Simulation summary

[r2SCAN] trigonal Ag3Ca2Li in P-3m1, trigonal (remark: doubtful: the cell and its end members may not have kept one structure): E_mix (ref. LiAg and CaAg, both Pm-3m) = 43 meV per atom